Calculated properties

| Compound | Symmetry | System | Method | Remark | Result |
|---|---|---|---|---|---|
| In3AlAs4 | P-43m | Rh on In's site, an ordered alloy | r²SCAN+rVV10 | the spin is unsure | unpaired electrons (charge +2) 0.0; unpaired electrons (charge +1) 1; local moment on the Rh atom (charge +1, in its PAW sphere) 0.43 μB |
| amorphous In-Zn-O with In:Zn = 1:3 | - | Zn atom (bonded to 4 O; 2.44 Å from the defect) at interstitial H (charge +1; as a hydroxyl; nearest metals Zn at 2.4 Å, Zn at 2.4 Å, Zn at 2.6 Å, In at 2.6 Å and In at 2.9 Å) | LAK on r²SCAN geometries | such values missed their lab check; a learned potential made the glass | quadrupole coupling C_Q of ⁶⁷Zn 20.2 MHz |
| model 2 of an amorphous SiO2 film on amorphous InGaZnO4 | - | O atom (bonded to 1 O at 1.44 Å, 1 Ga at 1.92 Å and 1 In at 2.34 Å; 3.2 Å from the defect's centre; 2.3 Å into the amorphous InGaZnO4 from the interface) at a Ga vacancy with added H (charge 0; 1.3 Å into the amorphous InGaZnO4 from the interface) in a stack | HSE06 ΔSCF | atoms' shifts narrowly missed their lab check; one small model of the interface; includes a wider rearrangement of the stack; atoms move off their sites | core-level O 1s binding-energy shift (relative to the mean line inside the amorphous InGaZnO4 without the defect) 1.59 eV |
| gaseous GaHEt | - | name: ethylhydridogallium | binary-encounter-Bethe (BEB) theory on G0W0 levels//ωB97X-D3(BJ) | not checked against measurements | electron energy at the peak of the ionization cross section 68 eV |
| SnF4(001) | - | top Sn atom (originally bonded to 6 F) carrying 4 Br (the surface has 4 F fewer), 1.65 nm² cell | r²SCAN+rVV10 | a state may be metastable | Bader charge of the Sn atom 2.02 e; total Bader charge of the ligands -1.56 e; outward displacement of the Sn atom 1.67 Å; length of the Sn atom's shortest bond to the surface 2.11 Å; number of the Sn atom's remaining bonds to the surface 2 |
| N2O* → N2* + O* on Ru(0001) at an hfac precoverage of 1.3 nm⁻² | - | 1.59 nm² cell, hfac: hexafluoroacetylacetonate | rev-vdW-DF2 | - | N-O distance in the transition state (breaking bond) 1.45 Å; magnitude of the transition state's imaginary frequency (rigid slab) 56 cm-1; net Bader charge on the adsorbate in the transition state -1.20 e; zero-point correction to the forward barrier 0.00 eV |
| amorphous multicomponent oxide with In, Ga and Zn cations in a mole ratio of 3:2:1 | - | Zn atom (neighbours O at 1.97, 2.04, 2.09 and 2.25 Å; H at 1.73 Å; nearest metal Zn at 3.16 Å; 1.73 Å from the defect) at interstitial H (charge -1; as H on metal; nearest metals Zn at 1.7 Å, In at 2.0 Å, Ga at 3.0 Å, In at 3.3 Å and Zn at 3.4 Å) | LAK ΔSCF on r²SCAN geometries | not checked against measurements; a learned potential made the glass; usually not the lowest form at this charge; includes a lasting rearrangement of the glass; without the cell's charged background, about 0.2 eV higher per unit of positive charge | core-level Zn 2p binding-energy shift (relative to its element's mean in the defect-free film) -0.21 eV |
| single Cu adatom on the Al(111) surface alloy with 25 at.% Ni in the outermost layer | - | - | transition-state theory on RPBE | not checked against measurements; the adatom is only metastable, as it can enter the surface; the search for paths was incomplete; a lower route may have been missed; a lower site may have been missed; the adatom is metastable, as it's lower once it enters or rearranges the surface; the clean slab's structure differs between functionals; the added element's arrangement is assumed; the prefactor is assumed, and may be tenfold off | rate per path of hopping in the second easiest direction (25 °C) 3.9e-14 s⁻¹; rate per path of hopping in the second easiest direction (100 °C) 9e-09 s⁻¹; rate per path of hopping in the second easiest direction (250 °C) 0.013 s⁻¹; rate per path of hopping in the second easiest direction (400 °C) 35 s⁻¹ |